Computed values

an additional N atom in a-Ir₄₅Ta₅₅ (mean of the model structures) was studied in DFT-r2SCAN (remark: not checked against measurements; a learned potential made the glass), where its zero-point vibrational energy correction to the dissolution energy at the most favourable site, with respect to N₂ gas equals 0.02 eV, its zero-point correction to the activation energy of permeation from N₂ gas equals -0.01 eV and its zero-point correction to the activation energy of diffusion equals -0.03 eV.